Calculations on hafnium niobium aluminum carbide (HfNbAlC) (P-6m2) with SCAN (remark: doubtful: it includes the strain energy of another functional's geometry) yield an energy relative to the P-3m1 order of 4.069 meV/atom.

With MACE-MPA-0 (machine-learned potential), we obtain for WMo3N4 (P3m1) (P3m1 order with 6% unlike pairs) an energy relative to the P-3m1 order of 2.387 meV/atom.